single-layer MoS₂, one impact of a neutral 5 eV H atom, incident along the normal, aimed at a point 0.1 Å from the highest Mo atom, on a line that passes 1.77 Å from S at the top and 1.80 Å from S at the top, slab at 0 K, depths below the host's highest atom, negative above it / r2SCAN molecular dynamics (remark: one trajectory, not a mean) / change in potential energy ΔU at t = 12.3 fs 0.79 eV / change in potential energy ΔU at t = 14.5 fs 0.25 eV / change in potential energy ΔU at t = 16.6 fs 0.04 eV / change in potential energy ΔU at t = 18.7 fs -0.01 eV / change in potential energy ΔU at t = 20.8 fs 0.03 eV / change in potential energy ΔU at t = 22.9 fs 0.08 eV
TiN (titanium nitride) [Fm3̄m], (3 1̄ 1) free surface, unreconstructed, vicinal to (100), second lowest-energy edge termination in PBEsol at midway chemical potentials, whose least coordinated atom is Ti with 3 neighbours, with 0.5 fewer N atoms per period than the crystal and its terraces would have / GGA-PBEsol (remark: not checked against measurements) / workfunction 3.37 eV
polar o-phase of ZrO₂ (Pca2_1) with Sn substituting 3.12% of the cations and 1.56% of the O sites left vacant without charge compensation, stress-free, one quasi-random Zr31SnO63 cell, uniform polarization reversal with oxygen crossing the cation planes, through Pbcm / HSE06 on r2SCAN+rVV10 geometries / calculated E_gap (at the transition state) 3.78 eV
Y-Pd compound YPd [Cmcm], r2SCAN structure, axes a < c < b / r²SCAN / Sharvin conductance per unit area through the (001) plane 0.739 ×10¹⁵ S/m² / Sharvin conductance per unit area through the (100) plane 0.565 ×10¹⁵ S/m² / Sharvin conductance per unit area through the (010) plane 0.405 ×10¹⁵ S/m² / Sharvin conductance per unit area through the (110) plane 0.569 ×10¹⁵ S/m² / Sharvin conductance per unit area through the (101) plane 0.687 ×10¹⁵ S/m² / Sharvin conductance per unit area through the (011) plane 0.695 ×10¹⁵ S/m²
Mo(110) (clean surface), reaction EtOH → OEt* + H* (by O-H scission; EtOH = ethanol), 1.12 nm² cell, gas at 10 Pa / transition-state theory on rev-vdW-DF2//r2SCAN+rVV10 (remark: this method missed its lab check on sticking probabilities) / Arrhenius activation energy Ea with the adsorbed state as initial state, T = 250 °C 0.08 eV / log k (base 10, k in s⁻¹) for the surface reaction from the adsorbed state at 250 °C 12.3 / log kb (base 10, backward reaction, s⁻¹) at 250 °C -3.4 / base-10 logarithm of the reactive sticking coefficient, 250 °C 0.0
single Br-for-Pd substitution in the uppermost atomic plane of Pd(111), Br relaxes off the site / r2SCAN+rVV10 on rescaled rev-vdW-DF2 geometries (remark: the same calculation in rev-vdW-DF2 missed its lab check on pure metals) / substitution energy of Br for Pd (Br referenced to gas-phase HBr minus ½ H₂, Pd to solid Pd) -0.73 eV / E_segr from a like site at 4.5 Å depth to this site (negative if exothermic) -2.34 eV
gas-phase reaction Si(CH3)3(OCH3) + cyclo[NHSiH2NHSiH2] → Si(CH3)3(NHSiH2NHSiH2OCH3), second reactant: a molecular model of a silazane ring of two Si; surface modeled: silicon nitride / ωB97X-D3(BJ) / internuclear separation of the reacting Si–O bond in the first reactant 1.66 angstrom / Mayer's bond order for the reacting silicon-oxygen bond in the first-listed reactant 1.12 / Hirshfeld charge of Si in the first reactant 0.43 e
Ru(0001) (clean surface), reaction Ru(C6H6)(chd) → C12H13Ru* + H* (by C-H scission; Ru(C6H6)(chd) = (benzene)(1,3-cyclohexadiene)ruthenium) at a full inhibitor layer of bis(dimethylamino)dimethylsilane (bound by SiMe2(NMe2)2 → SiC6H17N2* + ½ H2; 1.9 per nm²), 1.57 nm² cell / r2SCAN+rVV10 (remark: an unconfirmed saddle; the inhibitors move aside, over an unknown barrier) / reacting C–H bond distance at the saddle point 1.54 angstrom / reacting H–Ru bond distance at the saddle point 1.63 angstrom / reacting C–Ru bond distance at the saddle point 2.45 angstrom
CH3OH adsorbed on Al/Sc-terminated Al3Sc(111) / rev-vdW-DF2 (remark: this method missed its lab check on binding energies) / harmonic-oscillator adsorption free energy at 10 Pa, 200 °C 0.25 eV / harmonic-oscillator adsorption free energy at 10 Pa, 300 °C 0.47 eV / harmonic-oscillator adsorption free energy at 10 Pa, 400 °C 0.69 eV
removal of NH₂ from gaseous Y(NH₂)₂ to leave Y(NH₂) / CCSD(T)//ωB97X-D3(BJ) (remark: not checked against measurements) / dissociation energy at 0 K 3.56 eV
(101) surface of α-cristobalite SiO₂ with a single-silanol density of 4.9 nm⁻², etch step (*O)3Si(CF3) + HF(g) + H2O(g) → (*O)2SiF(CF3) + *OH + H2O(g) (HF breaking the Si-O back bond, with H2O as the proton's relay), 1.63 nm² cell / RPBE//r2SCAN+rVV10 (remark: not checked against measurements; a better way to the gas may need less; the product is barely a minimum) / E_des of the gaseous product 0.34 eV
N vacancy near the SiO₂/GaN interface, polar faces of GaN, 1.3 Å into the GaN from interface 1, the Ga face, (0001), of GaN against SiO2 / TASK (remark: one site in one model; the defect moves or rebonds away from this site; includes a wider rearrangement of the stack; its rebonding leaves an atom further out short of a bond; the same calculation in HSE06 missed its lab check) / Fermi level position above the GaN VBM where the stable charge state changes between +3 and +1 1.33 eV
glassy Si₄O₅N₂, one N2 molecule / rev-vdW-DF2 on r2SCAN+rVV10 geometries (remark: not checked against measurements; a learned potential made the glass) / median activation energy of permeability for 5 model cells (peak of the lowest-barrier path across the glass, gas-phase reference) 1.75 eV / median Ea for diffusion (highest transition state on the easiest route through the glass vs. the most stable site, n = 5 cells) 1.99 eV
gaseous TaCl3(OH), name: trichloro(hydroxo)tantalum / PBE0-D3(BJ)//ωB97X-D3(BJ) (remark: not checked against measurements) / ionization energy without geometry relaxation 7.47 eV / ionization energy (adiabatic) 6.69 eV / E(neutral) − E(anion) with both at the neutral equilibrium geometry 0.89 eV / AEA 1.44 eV / VDE of the anion 2.39 eV
gas-phase reaction CH2Cl2 → CHCl2 + H / a collision-limit estimate on ωB97M(2)//PBE0-D3(BJ) (remark: not checked against measurements) / maximum possible log10 k∞ at 200 °C, k∞ in s⁻¹ -27.4 / maximum possible log10 k∞ at 300 °C, k∞ in s⁻¹ -19.6 / maximum possible log10 k∞ at 400 °C, k∞ in s⁻¹ -14.1
Co(0001) (clean surface), reaction HfCl4 → HfCl4* (between the inhibitors) at a full inhibitor layer of (dimethylamino)trimethylsilane (bound by SiMe3(NMe2) → SiC5H14N* + ½ H2; 2.0 per nm²), 1.47 nm² cell, gas at 10 Pa / transition-state theory on r2SCAN+rVV10 (remark: not checked against measurements; from a constrained structure, not a true saddle; the inhibitors move aside, over an unknown barrier; the top may be a constrained point on the way into the layer; with estimated vibrations) / log₁₀ of the Arrhenius prefactor for the surface reaction starting from the adsorbed state, in s⁻¹, at 250 °C 12.4 / log k (base 10, k in s⁻¹) for the surface reaction from the adsorbed state at 250 °C 11.3
the reaction Al(CH3CH(CH2)CH3)2Br* → Al(CH3CH(CH2)CH3)Br* + CH3CH(CH2)CH3* on Al-terminated γ-TiAl(110) / harmonic transition-state theory on rev-vdW-DF2 (remark: this method missed its lab check on barriers) / log10(kf/s⁻¹) at 200 °C 12.1 / log10(kf/s⁻¹) at 300 °C 12.3 / log10(kf/s⁻¹) at 400 °C 12.4 / log10 kb (s⁻¹ per site, unit coverages) at 300 °C 10.1 / base-10 logarithm of the reactive sticking coefficient at 300 °C 0.0
chlorine-terminated (100) surface of Si₀.₅Ge₀.₅ in the 2×1 reconstruction, each dimer atom singly capped, following adsorption of 3.3 oxygen atoms per square nanometer, reaction H2O(g) → O(surface) + H2(g), 1.23 nm² cell / HSE06//r2SCAN+rVV10 (remark: r2SCAN+rVV10 missed its lab check on metals; a rebuilt layer, which a real surface needn't reach; one random arrangement of the alloy) / mean reaction energy between zero coverage and this coverage -1.00 eV
H interstitial near the o-Hf₀.₅Zr₀.₅O₂(100)/a-SiO₂ interface, 0.9 Å into the amorphous SiO2 from interface 1, bonded to 1 O at charge +1, bonded to 1 Si at charge -1 / TASK (remark: one site in one model; a metastable level in HSE06; the H stays a proton, with its electrons on the stack's own atoms; the same calculation in HSE06 missed its lab check) / ε(+1/0) − E_VBM (orthorhombic Hf₀.₅Zr₀.₅O₂) 5.18 eV / ε(0/-1) − E_VBM (orthorhombic Hf₀.₅Zr₀.₅O₂) 1.55 eV
bare α-Al2O3(0001), Se atom (in HSe; bonded to H, and to Al of the surface) of reacted H2Se (split into HSe (on Al) and H (on O)), coverage 0.73 per nm² / HSE06 ΔSCF on r2SCAN+rVV10 geometries (remark: not checked against measurements; other products may be lower) / Se 3d5/2 binding energy shift relative to Se bonded to 2 H in gas-phase H₂Se -3.04 eV
Si(100)-(2×1), with one H on each dimer atom, band of the Si-H stretch of SiH bonded to three Si (2 modes per cell) at the reacting site after the step Si-H* + Si(nPr)Cl3 → Si-Si(nPr)Cl2* + HCl, 1.2 nm² cell / rev-vdW-DF2 (remark: the product may have lower forms) / avg. bond length (stretching bonds) 1.502 angstrom
tetragonal ZrO₂:Ce (P42/nmc, Ce at 12.5% of cations), stress-free, one quasi-random Zr28Ce4O64 cell / HSE (remark: not checked against measurements) / average ion-clamped dielectric constant ε∞ 4.86
otherwise hydrogen-covered 4H-SiC(0001̄), reaction SiH2(g) + CH3* → CH2(SiH3)* (insertion in a surface bond) at a surface C atom, a neighbouring C bears H, 0.98 nm² cell / ωB97M-V//r2SCAN+rVV10 with a CCSD(T) cluster correction (remark: not checked against measurements; a structure isn't fully relaxed) / transition-state energy relative to the separated reactants 0.59 eV
(001)-oriented CuCl₂ surface, top Cu atom (originally bonded to 4 Cl) carrying 2 py (py = pyridine), 1.67 nm² cell / r2SCAN+rVV10 (remark: a lower magnetic state may exist; a state may be metastable) / atoms-in-molecules (AIM) Bader charge of Cu 1.05 e / summed ligand Bader charge 0.35 e / displacement of the Cu atom away from the surface 2.50 angstrom / shortest copper–surface bond length 2.29 angstrom / number of remaining Cu–surface bonds 3